Calculated properties

β-gallium oxide (space group C2/m), Si–H complex (Si<sub>Ga</sub>–H<sub>i</sub>), charge 0, at a 4-fold site of Ga, C1 symmetry, local vibrational mode: the highest of 5, mainly a stretch of Si-H by DFT-r2SCAN (remark: rough, as the stretch pulls hard on its neighbours) → ν<sub>harm</sub> 1924 cm⁻¹, wavenumber ν̃ in the harmonic approximation for ²H on the defect's H site 1380 cm⁻¹
bare Mo(110), MoO2Cl2 adsorbed on a full inhibitor layer of acetic acid (bound by AcOH → C2H3O* + O* + ½ H2; 3.9 per nm²), less one molecule per cell,, 1.54 nm² cell, gas at 10 Pa by transition-state theory on rev-vdW-DF2//r²SCAN+rVV10 (remark: not checked against measurements; with estimated vibrations) → log10(θ) at adsorption-desorption equilibrium for the intact molecule, 400 °C, reactions ignored 0.0
amorphous InGaZnO4 of low density (5.53 g/cm³), O atom (bonded to 1 Ga and 2 Zn; 3.63 Å from the defect) at interstitial H (charge +1; as a hydroxyl; nearest metals In at 2.5 Å, Zn at 2.6 Å, Zn at 2.8 Å, Ga at 2.9 Å and Zn at 3.2 Å) by LAK on r²SCAN geometries (remark: such values missed their lab check; a learned potential made the glass) → ¹⁷O quadrupolar coupling constant C_Q 4.94 MHz
polar orthorhombic (Pca21) HfO2 with Ga on 12.5% of the cation sites and Nb on 12.5% of the cation sites, stress-free, one quasi-random Hf24Ga4Nb4O64 cell by DFT (LDA) (remark: not checked against measurements; uncertain, as one strain is very soft) → Hill bulk modulus, B<sub>H</sub> 197 GPa, VRH shear modulus 100 GPa
Ca-substituted Pbca Hf<sub>0.5</sub>Zr<sub>0.5</sub>O<sub>2</sub> (3.12% of cation sites) carrying both compensating (1.56%) and uncompensated (1.56%) vacancies on the O sublattice, unstressed, disorder represented by a single Zr<sub>16</sub>Hf<sub>15</sub>CaO<sub>62</sub> quasirandom cell by r²SCAN+rVV10 → V/N<sub>cation</sub> 33.48 Å^3
Gd-substituted wurtzite AlN (16.7% cation-site substitution), (0001) film, biaxial strain ε = -3%, one quasi-random cation arrangement in an Al<sub>40</sub>Gd<sub>8</sub>N<sub>48</sub> cell by HSE06 on r²SCAN+rVV10 geometries (remark: this method missed its lab check; 4f levels left out) → computed band gap E<sub>g</sub> (counting any defect levels) 4.5 eV
formation of Al(N(CH<sub>3</sub>)<sub>3</sub>)* and H* from AlH(N(CH<sub>3</sub>)<sub>3</sub>)* on the (111) face of iridium by r²SCAN+rVV10//rev-vdW-DF2 (remark: the same calculation in rev-vdW-DF2 missed its lab check; a bond is so stretched that an adsorbate may be little more than its pieces) → barrier height from the adsorbed reactant to the transition state 0.17 eV
surface reaction CNH_ads → NH_ads + C<sub>ads</sub> over Ru(0001) by RPBE//rev-vdW-DF2 → barrier height from the adsorbed reactant to the transition state 1.10 eV
OH-terminated α-cristobalite SiO<sub>2</sub>(101) bearing 4.9 single Si–OH groups per square nanometer, C atom (in C9H17HfN2O3; bonded to H, 2 C and Hf; one of 5 alike) of the adsorbed product of the step O-Hf(C5H5)(NMe2)2* + O3 → O-Hf(C5H5)(NMe2)(NMeCH2-OOOH)* (earlier: HfCp(NMe2)3 binds at O-H and loses NMe2 as HNMe2), surface coverage 0.61 nm⁻² by PBEsol ΔSCF on r²SCAN+rVV10 geometries (remark: its lab check passed, but had no case like this; the product may have lower forms) → BE(C 1s) relative to E<sub>vac</sub> of the surface prior to adsorption (single-line experimental calibration) 290.28 eV
H interstitial in 5:1:3 (In:Ga:Zn) amorphous In-Ga-Zn oxide, N = 168 atoms, sample 5 by r²SCAN + transition-state theory (remark: a learned potential made the glass; the activation energy is too high, to judge by measurements) → common logarithm of the defect's diffusion coefficient in cm² s⁻¹, charge state +1, 100 °C -22.3, common logarithm of the defect's diffusion coefficient in cm² s⁻¹, charge state +1, 200 °C -17.6, common logarithm of the defect's diffusion coefficient in cm² s⁻¹, charge state +1, 300 °C -14.5, common logarithm of the defect's diffusion coefficient in cm² s⁻¹, charge state +1, 400 °C -12.3
Si (space group Fd-3m), cleavage through a sheet of S on Si sites in the (111) plane, 1.95 S per nm² or 1 per 4 primitive cells of the plane, neutral cell, cut between atomic planes 2.36 Å apart, with S on the relaxed surface after cleaving by DFT-r2SCAN → net Bader charge of sulfur -1.16 e, shortest S-Si interatomic distance 2.36 angstrom, vertical position of S with respect to the outermost host atom (positive outward) -0.41 angstrom
halite-type ZnO with cadmium replacing 33.3% of the host cations, unstressed, disorder represented by a single Zn<sub>32</sub>Cd<sub>16</sub>O<sub>48</sub> quasirandom cell by r²SCAN+rVV10 (remark: not checked against measurements) → lattice parameter a 4.417 angstrom
otherwise clean GaN(10-10), reaction OH* → O* + H* (decomposition of an adsorbed fragment; the group's H moves to a surface N atom that is three or more bonds from its site, and its O atom bonds to a surface Ga atom that is two bonds from its site) at two bonded surface atoms (Ga-OH and N-H), 1.32 nm² cell by transition-state theory on ωB97M-V//r²SCAN+rVV10 (remark: r2SCAN+rVV10 missed its lab check on barriers) → log10[k(700 °C)/s⁻¹] 4.0, log10[k(900 °C)/s⁻¹] 5.4, log10[k(1100 °C)/s⁻¹] 6.4
Gd–Si co-doped polar o-phase HfO<sub>2</sub> (Pca2_1) with Gd on 12.5% and Si on 6.25% of cation sites, compensated by vacancies on 3.12% of O sites, stress-free, one Hf<sub>26</sub>Gd<sub>4</sub>Si<sub>2</sub>O<sub>62</sub> SQS, monodomain, 1 = long axis, 3 = polarization direction with fluorite as the nonpolar reference by DFT-PBEsol (remark: not checked against measurements; the polar phase is strongly distorted) → elastic constant C<sub>44</sub> 60 GPa, elastic constant C<sub>55</sub> 45 GPa, elastic constant C<sub>66</sub> 80 GPa
amorphous In-Ga-Zn-O (In:Ga:Zn = 4:1:1), O atom (bonded to 2 In and 1 Ga at 1.85 to 2.17 Å), non-defective cell, melt-quench realization 4 by DFT-r2SCAN (remark: such values missed their lab check; a learned potential made the glass) → ¹⁷O quadrupolar coupling constant C_Q 5.10 MHz, asymmetry parameter of the nuclear quadrupole interaction 0.68
thermal ALD of RhAl on Al/Rh-terminated RhAl(110) from Rh(acac)3, then Al(N(CH3)2)3, then H2, doses: 10 Pa for 2 s then 100 Pa for 10 s then 100 Pa for 10 s, with 5 s purges, acac: acetylacetonate by a mean-field microkinetic model on rev-vdW-DF2 (worse than guessing on published processes) (remark: this model missed its lab check; the model has no sink for the precursor's carbon, so any that stays limits growth; no growth of RhAl, with solid Al2O3 favoured; that may be false, as this functional puts deposition too far uphill) → net Al gain per ALD cycle at a substrate temperature of 100 °C 0.00 atoms/nm², net Rh gain per ALD cycle at a substrate temperature of 100 °C 0.00 atoms/nm²
surface reaction MoBr(ads) → Mo(ads) + Br(ads) on tetragonal MoSi<sub>2</sub>(112) (Si-terminated, O precoverage 12.1 nm⁻²), lateral cell area: 1.24 nm² by RPBE//rev-vdW-DF2 (remark: this method puts whole depositions too far uphill; the surface itself rearranges; the layer rearranges into a higher form than its reference, and a lower one may exist; an adsorbed atom has sunk below the surface; the layer has a lower arrangement that the search missed; may include a further rebuilding of the surface) → reaction energy with each species adsorbed separately -0.35 eV
a shorted capacitor of tetragonal (P4mm) PbTiO3 (001) between Pt(001) electrodes, 17 cation planes thick, ending in PbO, at -2% biaxial strain, fcc Pt strained to fit the film, abrupt single-domain model, planes counted from the interface that the polarization points away from by r²SCAN+rVV10 (remark: not checked against measurements) → cation ⟨q<sub>Bader</sub>⟩ in cation layer 7 1.43 e, cation ⟨q<sub>Bader</sub>⟩ in cation layer 8 2.27 e, cation ⟨q<sub>Bader</sub>⟩ in cation layer 9 1.43 e, cation ⟨q<sub>Bader</sub>⟩ in cation layer 10 2.27 e, cation ⟨q<sub>Bader</sub>⟩ in cation layer 11 1.43 e, cation ⟨q<sub>Bader</sub>⟩ in cation layer 12 2.27 e
the gas-phase reaction TiCl(OMe)3 → TiCl(OMe)2 + OMe by ωB97M(2)//PBE0-D3(BJ) (remark: not checked against measurements) → BDE_298 394.4 kJ mol⁻¹
LuCl + Cl⁻ channel of DEA to gaseous LuCl<sub>2</sub> by CCSD(T)//ωB97X-D3(BJ) (remark: not checked against measurements) → E<sub>th</sub> (thermochemical, 0 K) 0.81 eV
Si(OH)<sub>2</sub>F-CH<sub>2</sub>SiH<sub>3</sub>(aq), bond at the dash intact, prior to any attack by ωB97M-V/SMD//B3LYP-D4 → Wiberg bond order (WBO) of the silicon–carbon bond to the leaving group 0.81, net atomic charge of the silicon centre from intrinsic atomic orbitals 1.91 e, IAO charge on the leaving C -1.15 e, HOMO level -11.272 eV, LUMO energy (may be a diffuse state) 0.721 eV
SiICH2CHCH2 adsorbed on Co/Si-terminated CoSi(100) by r²SCAN+rVV10//rev-vdW-DF2 (remark: the same calculation in rev-vdW-DF2 missed its lab check; the slab's lower magnetic state isn't used) → reaction energy of formation from gaseous CH<sub>4</sub>, SiH<sub>4</sub>, HI and H<sub>2</sub> -0.31 eV
ScRuSi (space group P-62m), geometry optimized at the r²SCAN level by LAK + Boltzmann transport with a constant mean free path (remark: the same calculation in r2SCAN missed its lab check; the mean Hall coefficient's sign depends on the scattering that is assumed; so anisotropic that a polycrystal's value can lie far from the mean) → Hall carrier density at 295 K from the absolute value of the average Hall coefficient 4.37 ×10²² cm⁻³
polar orthorhombic (Pca21) Hf0.5Zr0.5O2 with In on 12.5% of the cation sites and compensating vacancies on 3.12% of the O sites, stress-free, one quasi-random Hf14Zr14In4O62 cell, single domain, axis 1 the long one and 3 along the polarization as counted from fluorite by r²SCAN+rVV10 (remark: functionals disagree widely) → frozen-ion piezoelectric constant e33 0.50 C/m2, relaxed-ion minus clamped-ion piezoelectric constant e33 -0.95 C/m2